First-principles data

HfWO5 [Cc, no. 9]
functional: CHGNet 0.3.0+D3(BJ) (machine-learned potential)
bulk elastic modulus: 91 GPa